C4H5N [Pnma] was studied in r²SCAN+rVV10, where its hole mass (along c) equals 2.3 m_e, its hole mass (along a) equals 3.0 m_e and its hole mass (along b) equals 38 m_e.

Within r²SCAN+rVV10, C13H15NO [P-1] is found to have a hole mass (at 18° from [1−11]) of 4.1 m_e, a hole mass (at 8° from [110]) of 14 m_e and a hole mass (at 15° from [1−1−1]) of 35 m_e.